Calculated properties

formula; case; theory; remark; result
surface reaction HCHO_ads → CH₂_ads + O_ads on Ru(0001) with 2.9 × 10¹⁴ cm⁻² of preadsorbed PF₃; 1.02 nm² cell; RPBE//rev-vdW-DF2; not checked against measurements; reaction energy (each species adsorbed separately) -0.85 eV
Ge(100)-(2×1), with one H on each dimer atom; "etch step (*Ge)GeF3 → *GeF + GeF2(g) (GeF2 leaving; once the site has reacted with 2 HF), 1.28 nm² cell"; HSE06-D3(BJ)//r2SCAN+rVV10 with a ωB97M-V cluster correction; "r2SCAN+rVV10 missed its lab check on desorption; may include the relief of strain in an etched pit"; reaction energy (to the separated products) 1.00 eV
bond-breaking step that turns adsorbed HfF₄ into adsorbed HfF₃ plus fluorine adatom on Hf/N-terminated HfN(100); -; rev-vdW-DF2; this method puts whole depositions too far uphill; reaction energy (each species adsorbed separately) 0.37 eV
Si₄₄O₆₆ model of amorphous SiOₓ with x = 1.5; reaction Si-O + HCl → Si-Cl + H-O of one molecule with one Si-O bond, mean over 2 typical bonds; rev-vdW-DF2 on r2SCAN+rVV10 geometries; "the same calculation in r2SCAN+rVV10 missed its lab check on reaction energies; the glass is a bond-switching model; at some sites the attacked bond doesn't fully break"; reaction energy (from the free gas and the empty glass, negative if favourable) 0.94 eV
Si₄₀O₇₀ model of amorphous SiOₓ with x = 1.75; reaction Si-O + H2 → Si-H + H-O of one molecule with one Si-O bond, mean over 3 typical bonds; rev-vdW-DF2 on r2SCAN+rVV10 geometries; "the same calculation in r2SCAN+rVV10 missed its lab check on reaction energies; the glass is a bond-switching model"; reaction energy (from the free gas and the empty glass, negative if favourable) 1.67 eV
the reaction AlH2(Cp)* → AlH2* + (Cp)* on Al/Cu-terminated θ-CuAl2(101); -; optB88-vdW//rev-vdW-DF2; this method puts whole depositions too far uphill; reaction energy (each species adsorbed separately) 0.13 eV
CH₃OH* → CH₃* + OH* on Mo(110) precovered with 6.2 I atoms/nm²; 1.12 nm² cell; optB88-vdW//rev-vdW-DF2; not checked against measurements; reaction energy (each species adsorbed separately) -1.17 eV
unpassivated W(110) surface; "reaction SiH2Cl* → SiH2* + Cl* (further dissociation; following SiH2Cl2 → SiH2Cl* + Cl*; the grafted Si is bonded to three W of the surface), 1.13 nm² cell"; RPBE//r2SCAN+rVV10; not checked against measurements; reaction energy -0.52 eV
the reaction Mo(C6H6)* → Mo* + C6H6* on Mo/Si-terminated tetragonal MoSi2(110); -; optB88-vdW//rev-vdW-DF2; this method puts whole depositions too far uphill; reaction energy (each species adsorbed separately) 1.56 eV
fluorinated m-HfO₂(-111), F areal density 18.3 × 10¹⁴ cm⁻²; ligand transfer F* + CCl4 → Cl* + CFCl3, which hands Cl to a top Hf atom (originally bonded to 5 F and 3 O), 1.31 nm² cell; HSE06-D3(BJ)//r2SCAN+rVV10; "not checked against measurements; other bonds change too; the product has a lower form; the starting site has a lower form; the surface is metastable, as it has a lower form"; "reaction energy (from the separated reactants to the separated products) 0.91 eV; desorption energy of the gaseous product 0.55 eV"
otherwise clean GaAs(110); "reaction SH* → S* + H* (decomposition of an adsorbed fragment; the group's H moves to a surface As atom that is bonded to its site) at two bonded surface atoms (Ga-SH and As-H), 1.35 nm² cell"; r2SCAN+rVV10; not checked against measurements; "reaction energy 1.25 eV; reaction energy (to the product, at the best site found) 0.78 eV"
Si₂Cl₆* splitting into 2 SiCl₃* on Si-terminated NiSi₂(111) precovered with 15.6 Ni per nm²; 1.15 nm² cell; RPBE//rev-vdW-DF2; not checked against measurements; reaction energy (each species adsorbed separately) -2.15 eV
organosilicate glass (SiCOH) with CH2 as a quarter of its bridges (modelled as Si32C16O48H32); reaction Si-C + H2S → Si-SH + H-C of one molecule with one Si-C bond, at one 1.9 Å bond picked for a low product, with the attacked Si bonded to 1 O and 3 C, and the leaving C to 2 H and 2 Si at angles of 108°, 109° and 117° to the bond; rev-vdW-DF2 on r2SCAN+rVV10 geometries; "the same calculation in r2SCAN+rVV10 missed its lab check on reaction energies; the glass is a bond-switching model"; reaction energy (from the free gas and the empty glass, negative if favourable) -0.62 eV
AlHCl₂* → AlCl₂* + H* over the clean Al-terminated D023-ZrAl₃(110) surface; -; RPBE//rev-vdW-DF2; this method puts whole depositions too far uphill; reaction energy (each species adsorbed separately) 0.11 eV
the reaction SiH4* → SiH3* + H* on Ru/Si-terminated CsCl-type RuSi(110) precovered with 14.4 Si per nm²; 0.97 nm² cell; RPBE//rev-vdW-DF2; "not checked against measurements; the surface itself rearranges"; reaction energy (each species adsorbed separately) -0.50 eV
β-Si₃N₄(0001) with NH₂ and NH coverages of 6.0 and 6.0 nm⁻²; etch step (*N)2(*NH)Si(OCH3) + HCl(g) → (*N)2(*NH)SiCl + CH3OH(g) (HCl replacing OCH3), 1.50 nm² cell; HSE06-D3(BJ)//r2SCAN+rVV10; not checked against measurements; "reaction energy (from the separated reactants to the separated products) -0.01 eV; reaction energy (from the separated reactants to the adsorbed products, before desorption) -0.37 eV; desorption energy of the gaseous product 0.36 eV"
a-GeSe; reaction Ge-Se + H2 → Ge-H + H-Se of one molecule with one Ge-Se bond, at one 2.4 Å bond picked for a low product, with the attacked Ge bonded to 4 Se, and the leaving Se to 2 Ge at an angle of 94° to the bond; r2SCAN+rVV10; "this method missed its lab check on reaction energies; a learned potential made the glass"; reaction energy (from the free gas and the empty glass, negative if favourable) 0.09 eV
the reaction AlHF2* → AlHF* + F* on Pt(111); -; rev-vdW-DF2; this method puts whole depositions too far uphill; reaction energy (each species adsorbed separately) 1.20 eV
dissociation of adsorbed CH₃CHCH₂ into CH₂CHCH₂* and H* on Ni-terminated δ-Ni₂Si(100) (lattice parameters b < a < c) bearing 13.4 Si atoms per nm²; 1.05 nm² cell; RPBE//rev-vdW-DF2; "not checked against measurements; the surface itself rearranges"; reaction energy (each species adsorbed separately) 0.04 eV
hydroxylated rutile SnO2(110), with 4.7 terminal OH and 4.7 bridging OH per nm²; "reaction O-H* + O-SnCl3* → (O)2SnCl2* + HCl (later ligand exchange; following O-H* + SnCl4 → O-SnCl3* + HCl; the grafted Sn is bonded to one O and one OH of the surface), 1.29 nm² cell"; ωB97M-V//r2SCAN+rVV10; "not checked against measurements; sensitive to the slab's thickness"; "reaction energy (to the separated products) 1.31 eV; reaction energy (to the adsorbed products, before desorption) 0.83 eV; desorption energy of the gaseous product 0.47 eV"
the reaction Si3H8* → SiH3SiH2* + SiH3* on Co/Si-terminated CoSi(100) precovered with 4.3 PF3 per nm²; 1.17 nm² cell; RPBE//rev-vdW-DF2; not checked against measurements; reaction energy (each species adsorbed separately) 0.18 eV
a-Nb₂O₅; reaction Nb-O + HF → Nb-F + H-O of one molecule with one Nb-O bond, lowest found in a search over such bonds; PBE0-D3(BJ) on r2SCAN+rVV10 geometries; "the same calculation in r2SCAN+rVV10 missed its lab check on reaction energies; a learned potential made the glass; the search is unsure in glasses with a metal; the attacked bond doesn't fully break"; reaction energy (from the free gas and the empty glass, negative if favourable) -1.54 eV
silicon-rich amorphous SiN:H containing 13 at.% hydrogen (modeled as Si₅₂N₅₆H₁₆); reaction Si-H + NH3 → Si-NH2 + H2 of one molecule with one Si-H bond, lowest found in a search over such bonds; PBE0-D3(BJ) on r2SCAN+rVV10 geometries; "the same calculation in r2SCAN+rVV10 missed its lab check on reaction energies; the glass is a bond-switching model"; reaction energy (from the free gas and the empty glass, with the by-product removed to the gas, negative if favourable) -0.79 eV
amorphous Hf2Si2O5N2; reaction Hf-O + H2 → Hf-H + H-O of one molecule with one Hf-O bond, at one 2.11 Å bond picked for a low product, with the attacked Hf bonded to 4 O and 2 N, and the leaving O to 3 Hf at angles of 91° and 122° to the bond; r2SCAN+rVV10; "this method missed its lab check on reaction energies; a learned potential made the glass; other bonds change too; the search is unsure in glasses with a metal"; reaction energy (from the free gas and the empty glass, negative if favourable) -0.28 eV
amorphous SiO2 with 4.1 OH per nm²; "reaction O-H* + O-Fe(C5H5)* → (O)2Fe* + CpH (later ligand exchange; following O-H* + FeCp2 → O-Fe(C5H5)* + CpH; the grafted Fe is bonded to one O and one OH of the surface), 1.45 nm² cell"; r2SCAN+rVV10; "not checked against measurements; one patch of a glass that a learned potential made"; reaction energy (to the separated products, at the best site found) 1.30 eV
cyclo[C(CO)CHCHCHCH]* → cyclo[CCHCHCHCH]* + CO* on the Ir(100) surface; -; r2SCAN+rVV10//rev-vdW-DF2; not checked against measurements; reaction energy (each species adsorbed separately) -0.61 eV
reaction AlH(CH₃)₂Cl* + RuCl(CO)₃* → Al(CH₃)₂Cl* + RuHCl(CO)₃* on the Al/Ru-terminated RuAl(110) surface; -; r2SCAN+rVV10//rev-vdW-DF2; "this method puts whole depositions too far uphill; the slab's lower magnetic state isn't used"; reaction energy (each species adsorbed separately) 0.08 eV
reaction Co(tmeda)* → Co(CH3N(CH2)CH2CH2N(CH3)CH3)* + H* on Co/Si-terminated CoSi2(110); tmeda: tetramethylethylenediamine; r2SCAN+rVV10//rev-vdW-DF2; this method puts whole depositions too far uphill; reaction energy (each species adsorbed separately) -0.25 eV
Ta(CH₃)₃(NH₃)Cl₂* → Ta(CH₃)₃(NH₂)Cl₂* + H* on the N-terminated ε-TaN(10-11) surface; -; optB88-vdW//rev-vdW-DF2; "this method puts whole depositions too far uphill; a bond is so stretched that an adsorbate may be little more than its pieces; a pose with a barely broken bond is lower"; reaction energy (each species adsorbed separately) -0.55 eV
Si₀.₅Ge₀.₅(100) 2×1 with a single F bonded to each dimer atom; "etch step F(g) → F (on its neighbour Ge), with none of the surface's bonds parted (the first reaction of F• near the Ge-Ge back bond of (*Ge)(*Si)GeF2; once the site has reacted with 1 F2), near the site: one Ge atom starts bonded to Si at 2.37, Ge at 2.43, Ge at 2.44, Ge at 2.45 Å, 1.22 nm² cell"; HSE06-D3(BJ)//r2SCAN+rVV10; "not checked against measurements; its electronic state is in doubt; one random arrangement of the alloy"; reaction energy (from the separated reactants to the product) -2.25 eV
hydroxylated α-Al₂O₃(0001) surface bearing 15.3 bridging OH per nm²; reaction O-H* + AlHMe2 → O-AlMe2* + H2 (first ligand exchange), 1.37 nm² cell; HSE06-D3(BJ)//r2SCAN+rVV10; "not checked against measurements; other bonds change too"; "reaction energy (from the separated reactants to the separated products) -2.06 eV; reaction energy (from the separated reactants to the adsorbed products, before desorption) -2.17 eV; desorption energy of the gaseous product 0.12 eV"
dissociation of adsorbed SiCl₂N(CH₃)₂ to adsorbed N(CH₃)₂ and SiCl₂ on Sc/Si-terminated ScSi(010) (c < a < b setting); -; rev-vdW-DF2; not checked against measurements; reaction energy (each species adsorbed separately) -0.18 eV